DFT results

aqueous [Ag(C2O4)2]³⁻, roughly T-shaped, singlet, ligand bound by 3 carboxyl O; ligand, in any protonation state: oxalate by B3LYP-D4/C-PCM with no outer waters -> E_ZPE 129.2 kJ/mol, CN_Ag 3